Calculated properties

Compound & Case & Functional & Remark & ⟨d⟩ of the stretching bonds [Å] \\
\hline
α-cristobalite SiO2(101) with 4.9 single silanols per nm² & band of the symmetric C-H stretch of CH3 bonded to O (one mode per cell) at the reacting site after the step O-H* + SiMe3(OMe) → O-SiMe2(OMe)* + CH4, 1.6 nm² cell & PBEsol & the product may have lower forms & 1.104 \\